DFT results

DFT (r2SCAN) predicts that an O atom (of a hydroxyl; neighbours In at 2.22 Å (which has 5 O), In at 2.27 Å (5 O), In at 2.33 Å (5 O); H at 0.980 Å; 0.98 Å from the defect) at an O vacancy holding two H (charge +2; as one H on metal and a hydroxyl; the missing O was bonded to 2 In, 1 Ga and 1 Zn; nearest metals Ga at 1.9 Å, In at 2.2 Å, In at 2.6 Å, Zn at 2.6 Å and Zn at 3.5 Å) in InGaZnO4 (amorphous, low density, 4.75 g/cm³) (remark: such values missed their lab check; a learned potential made the glass) has a ¹⁷O C_Q of -5.27 MHz and an EFG tensor asymmetry of 0.73.